First-principles data

compound; space group; method; result
orthorhombic CdRb4SbCl3; Pmn2_1; a calculation of effective masses (r²SCAN on HSE06's structure, without spin-orbit coupling); "minimum eigenvalue of the hole effective-mass tensor 0.11 m₀; separation ΔE between the top valence band and the next lower band at the hole band edge 0.89 eV; minimum energy separation to the next conduction band for states near the CBM 0.26 eV; smallest energy separation to the next band among states near the valence band maximum 0.80 eV; splitting between the spin-up and spin-down conduction band minima 0.00 eV; magnitude of the exchange splitting of the valence band edge 0.00 eV"
beta-hafnium nitride chloride; -; r²SCAN+D4; "minimum eigenvalue of the hole effective-mass tensor 0.93 m₀; mh* along the heaviest direction 1.64 m₀; separation ΔE between the top valence band and the next lower band at the hole band edge 1.56 eV; avg. intralayer hole eff. mass 1.64 m₀"
HfGeO4; I41/a; a calculation of effective masses (r²SCAN on HSE06's structure, without spin-orbit coupling); "minimum eigenvalue of the hole effective-mass tensor 2.27 m₀; mh* along the heaviest direction 29.31 m₀; separation ΔE between the top valence band and the next lower band at the hole band edge 0.00 eV; minimum energy separation to the next conduction band for states near the CBM 0.61 eV; smallest energy separation to the next band among states near the valence band maximum 0.00 eV"
cubic AlAcSrGeO6; F-43m; a calculation of effective masses (r²SCAN on HSE06's structure, without spin-orbit coupling); "minimum eigenvalue of the hole effective-mass tensor 1.76 m₀; mh* along the heaviest direction 1.76 m₀; separation ΔE between the top valence band and the next lower band at the hole band edge 0.00 eV; minimum energy separation to the next conduction band for states near the CBM 1.62 eV; smallest energy separation to the next band among states near the valence band maximum 0.00 eV"
SnAs2O6; P-31m; a calculation of effective masses (r²SCAN on HSE06's structure, without spin-orbit coupling); "minimum eigenvalue of the hole effective-mass tensor 0.37 m₀; mh* along the heaviest direction 0.85 m₀; separation ΔE between the top valence band and the next lower band at the hole band edge 2.42 eV; minimum energy separation to the next conduction band for states near the CBM 2.01 eV; smallest energy separation to the next band among states near the valence band maximum 2.22 eV"
orthorhombic BeGeN2; Pmc2_1; a calculation of effective masses (r²SCAN on HSE06's structure, without spin-orbit coupling); "minimum eigenvalue of the hole effective-mass tensor 0.53 m₀; mh* along the heaviest direction 1.97 m₀; separation ΔE between the top valence band and the next lower band at the hole band edge 0.12 eV; minimum energy separation to the next conduction band for states near the CBM 1.22 eV; smallest energy separation to the next band among states near the valence band maximum 0.05 eV"
rhombohedral thallium pyrovanadate (Tl4V2O7); R-3m; DFT-r2SCAN; "minimum eigenvalue of the hole effective-mass tensor 0.48 m₀; mh* along the heaviest direction 4.11 m₀; valence-band DOS effective mass 0.81 m₀; separation ΔE between the top valence band and the next lower band at the hole band edge 0.54 eV; smallest energy separation to the next band among states near the valence band maximum 0.44 eV; magnitude of the exchange splitting of the valence band edge 0.00 eV"
orthorhombic AlCuAsI; Pmm2; a calculation of effective masses (r²SCAN on HSE06's structure, without spin-orbit coupling); "minimum eigenvalue of the hole effective-mass tensor 0.22 m₀; mh* along the heaviest direction 11 m₀; separation ΔE between the top valence band and the next lower band at the hole band edge 0.20 eV; minimum energy separation to the next conduction band for states near the CBM 1.89 eV; smallest energy separation to the next band among states near the valence band maximum 0.13 eV; average effective mass of the heavier carrier (r2SCAN) 0.59 m₀"